Calculated properties

N2O adsorbed on Mo(110) precovered with 8.9 Cl per nm² (1.12 nm² cell) was studied in rev-vdW-DF2 (remark: the layer rearranges into a higher form than its reference, and a lower one may exist; an adsorbed state may be short-lived), where its shortest bond from adsorbate N to surface Mo equals 2.04 Å, its N-N bond length within the adsorbate equals 1.39 Å and its N-O bond length within the adsorbate equals 1.23 Å.